First-principles data

Compound, Symmetry, Theory, States at the Fermi level per eV per atom of its element (Sr 4d), States at the Fermi level per eV per atom of its element (Ru 4d), States at the Fermi level per eV per atom of its element (O 2p)
RbSrRu2O8, C2/m, r2SCAN meta-GGA, 0.083, 1.00, 0.37